According to PBEsol on HSE06 geometries, the V_{N}–C_{N} complex in c-BN (charge state -1, total spin 1/2, point group approx. Cs) has a sum of B atomic spin populations of 0.83 electrons, a sum of C atomic spin populations of 0.00 electrons and a sum of N atomic spin populations of 0.16 electrons.